{"compound": "bixbyite In₂O₃", "space_group": "Ia3̄", "system": "copper at the indium position (Cu_In), charge -1, spin 1/2, on the In site with 6 O at a mean 2.19 Å, about C2 symmetry, nucleus: In with 6 O at 2.13 to 2.23 Å, 3.72 Å from the atom with the most spin, mean of 2 alike", "method": "PBEsol on HSE06 geometries", "remark": "the isotropic part lacks core polarization", "¹¹⁵In isotropic hyperfine constant [MHz]": -21.9, "anisotropic ¹¹⁵In hyperfine interaction constant b (A∥ = a + 2b) [MHz]": 1.70}